Simulation summary

Calculations on a two-dimensional crystal of HfZr2TiS8 (space group #3) (1L) with HSE06+D3 yield an avg. NN distance rNN of 2.480 Å, a thickness excluding van der Waals radii of 2.914 Å, a cell parameter a of 6.217 Å and a b lattice parameter of 7.187 Å.

With GGA-PBEsol, we obtain for a (10-11) slab of BaGa3 (roughly 7 Å in thickness, outermost Ga sites occupied by Al) an avg. NN distance rNN of 2.850 Å, a thickness excluding van der Waals radii of 6.096 Å and a nearest-neighbour distance from a substitution site to the rest of the slab of 2.666 Å.

With GGA-PBEsol, we obtain for a (0001)-oriented surface of Fe4Co (space group #164) (slab thickness = 19.2 Å) an avg. NN distance rNN of 2.350 Å, a height difference between the highest and lowest nuclei in the film of 17.22 Å and a shortest interatomic contact of 2.323 Å.

With r²SCAN, we obtain for a (100)-oriented surface of ScNbSi (space group #129) (slab thickness = 3.8 Å) an avg. NN distance rNN of 2.618 Å, a height difference between the highest and lowest nuclei in the film of 1.848 Å and a shortest interatomic contact of 2.611 Å.

Calculations on the (010) surface of Ba3Pd2Cu2 (space group C2/m) (8.7 Å film) with r²SCAN yield an avg. NN distance rNN of 2.770 Å, a height difference between the highest and lowest nuclei in the film of 7.118 Å and a shortest interatomic contact of 2.404 Å.

With r²SCAN, we obtain for a (11-20)-oriented surface of zirconium carbosulfide MAX phase (slab thickness = 6.8 Å) an avg. NN distance rNN of 2.321 Å, a height difference between the highest and lowest nuclei in the film of 5.572 Å and a shortest interatomic contact of 2.208 Å.

With GGA-PBEsol, we obtain for a (010) slab of TaIr2 (roughly 12 Å in thickness, outermost Ir sites occupied by Rh) an avg. NN distance rNN of 2.693 Å, a thickness excluding van der Waals radii of 9.802 Å and a nearest-neighbour distance from a substitution site to the rest of the slab of 2.712 Å.

With GGA-PBEsol, we obtain for a (001)-oriented surface of FePt2 (space group #141) (slab thickness = 17.2 Å) an avg. NN distance rNN of 2.673 Å, a height difference between the highest and lowest nuclei in the film of 15.35 Å and a shortest interatomic contact of 2.647 Å.

With r²SCAN, we obtain for a (010)-oriented surface of V2Mo13 (space group #2) (slab thickness = 12.7 Å) an avg. NN distance rNN of 2.595 Å, a height difference between the highest and lowest nuclei in the film of 11.14 Å and a shortest interatomic contact of 2.498 Å.

Calculations on a (001)-oriented surface of IrInO4 (space group #14) (slab thickness = 13.1 Å) with r²SCAN yield an avg. NN distance rNN of 1.951 Å, a height difference between the highest and lowest nuclei in the film of 12.22 Å and a shortest interatomic contact of 1.831 Å.

With r²SCAN, we obtain for the (10-10) surface of TiNbMo4Ru2 (space group R-3m) (5.1 Å film) an avg. NN distance rNN of 2.468 Å, a height difference between the highest and lowest nuclei in the film of 4.651 Å and a shortest interatomic contact of 2.322 Å.

With r²SCAN, we obtain for a (110)-oriented surface of MgPt8 (space group #139) (slab thickness = 5.9 Å) an avg. NN distance rNN of 2.707 Å, a height difference between the highest and lowest nuclei in the film of 3.796 Å and a shortest interatomic contact of 2.702 Å.

Calculations on a (10-10)-oriented surface of Pd5Zn (space group #189) (slab thickness = 4.1 Å) with r²SCAN yield an avg. NN distance rNN of 2.624 Å, a height difference between the highest and lowest nuclei in the film of 2.628 Å and a shortest interatomic contact of 2.560 Å.

With HSE06, we obtain for a (100)-oriented surface of Mg2C3 (magnesium sesquicarbide) (space group #58) (slab thickness = 7.9 Å) an avg. NN distance rNN of 1.642 Å, a height difference between the highest and lowest nuclei in the film of 7.144 Å and a shortest interatomic contact of 1.285 Å.

With GGA-PBEsol, we obtain for the (001) surface of Mg2YGa4 (space group C2/c) (8.6 Å film) an avg. NN distance rNN of 2.626 Å, a height difference between the highest and lowest nuclei in the film of 7.600 Å and a shortest interatomic contact of 2.438 Å.

With r²SCAN, we obtain for a (100)-oriented surface of Ge2Si2C (space group #44) (slab thickness = 7.1 Å) an avg. NN distance rNN of 2.121 Å and a shortest interatomic contact of 1.843 Å.

With r²SCAN, we obtain for a (110)-oriented surface of In2AsSb (space group #122) (slab thickness = 11.2 Å) an avg. NN distance rNN of 2.684 Å, a height difference between the highest and lowest nuclei in the film of 9.575 Å and a shortest interatomic contact of 2.607 Å.

Calculations on a (010)-oriented surface of La4AuBr5 (space group #12) (slab thickness = 4.1 Å) with r²SCAN yield an avg. NN distance rNN of 2.886 Å, a height difference between the highest and lowest nuclei in the film of 2.906 Å and a shortest interatomic contact of 2.770 Å.

Calculations on a (100)-oriented surface of Zr2Sb (space group #139) (slab thickness = 4.1 Å) with r²SCAN yield an avg. NN distance rNN of 2.938 Å, a height difference between the highest and lowest nuclei in the film of 2.858 Å and a shortest interatomic contact of 2.904 Å.

Calculations on a (11-20)-oriented surface of MgZnSSe (space group #160) (slab thickness = 6.0 Å) with r²SCAN yield an avg. NN distance rNN of 2.341 Å, a height difference between the highest and lowest nuclei in the film of 4.298 Å and a shortest interatomic contact of 2.241 Å.

With GGA-PBEsol, we obtain for a (11-20)-oriented surface of CrZrCN (space group #160) (slab thickness = 9.4 Å) (remark: not the ground state; doubtful) an avg. NN distance rNN of 1.986 Å, a height difference between the highest and lowest nuclei in the film of 7.749 Å and a shortest interatomic contact of 1.831 Å.

Calculations on a (11-20)-oriented surface of BeZnTe2 (space group #156) (slab thickness = 10.3 Å) with HSE06 yield an avg. NN distance rNN of 2.462 Å, a height difference between the highest and lowest nuclei in the film of 8.916 Å and a shortest interatomic contact of 2.364 Å.

Calculations on a (110)-oriented surface of Sc5RuPd4 (space group #123) (slab thickness = 6.9 Å) with r²SCAN yield an avg. NN distance rNN of 2.736 Å, a height difference between the highest and lowest nuclei in the film of 4.642 Å and a shortest interatomic contact of 2.620 Å.

With r²SCAN, we obtain for a (100)-oriented surface of MgPd2 (space group #62) (slab thickness = 10.9 Å) an avg. NN distance rNN of 2.659 Å, a height difference between the highest and lowest nuclei in the film of 9.892 Å and a shortest interatomic contact of 2.627 Å.